According to DFT-LDA, monoclinic Y2O3 (C2/m) has a theoretical band gap of 3.9 eV. Measurements on Y2O3 (cubic, Ia-3) find a band gap of 5.6 eV.
At the WC level, the Pt-Cu compound PtCu (No. 156) shows a theoretical band gap of 0.0 eV.
At the SevenNet-0 (machine-learned potential) level, Zr2CTl (P63/mmc) shows an elastic constant C44 of 34.84 GPa, a Poisson's ratio (Hill average) of 0.332, a longitudinal speed of sound in a polycrystal of 4.215 km/s, a transverse speed of sound in a polycrystal of 2.116 km/s and an elastic Debye temperature of 265.0 K.
According to GGA-PBE, tin hafnium oxide (SnHf3O8) (No. 71) (constrained to the SnGe3O8 lattice) has a mean electron mass of 0.59 electron masses.